[GGA-PBEsol] interfacial B at coincident Ir(111)/w-AlN(0001̄) (N-terminated), 1 solute per 0.77 nm², 4:3 surface unit cell match, twist angle 30°, AlN strain 1% and 1% (remark: not checked against measurements; an idealized interface, with no sites tried inside the AlN): solute trapping energy at the most stable trap site relative to an interstitial site in bulk Ir, negative if trapped = -1.44 eV